First-principles data

Crystal & Symmetry & Case & Method & Remark & Ionization potential [eV] & expt. \\
\hline
(11-20)-oriented trigonal Cd3S2Te surface & P3m1, #156 & 4.3 Å film & HSE & - & 6.31 & - \\
rhombohedral cadmium sulfide (CdS) & R3m, #160 & (11-20)-oriented surface, 6.2 Å film & HSEsol & - & 6.58 & CdS (P63mc): ionisation energy 7.21 eV \\
orthorhombic platinum disulfide (PtS2) & Pbca, #61 & 2D sheet, 4 layers & DFT-LDA & - & 5.48 & - \\
(11-20)-oriented rhombohedral Ta2RuNiSi2 surface & R3m, #160 & 10.2 Å film & HISS & - & 4.41 & - \\
Bi2Sb2Te3Se3 & - & 2D sheet & GGA-PBEsol & - & 5.23 & - \\
(010)-oriented monoclinic NaPSe3 surface & C2/m, #12 & 7.7 Å film & GAM & - & 4.35 & - \\
(010)-oriented orthorhombic Al2AsSb surface & Pmc2_1, #26 & 7.2 Å film & r²SCAN & - & 4.97 & - \\
(001)-oriented monoclinic Sr2VN3 surface & C2/c, #15 & 18.3 Å film & HSE & - & 4.42 & - \\
Ra2AsI & R-3m & (11-20) surface, 9.8 Å film & GGA-PBEsol & - & 3.01 & - \\
SnZnS2 & - & 2D sheet & GAM & doubtful & 5.89 & - \\
zinc-blende AlAs & F-43m & (110) surface, 16.1 Å film & HSE06@PBE & - & 5.73 & AlAs (F-43m): ionisation energy 6 eV \\
(101)-oriented cristobalite-type germanium dioxide surface & P4_12_12, #92 & 4.1 Å film & HISS & - & 10.30 & - \\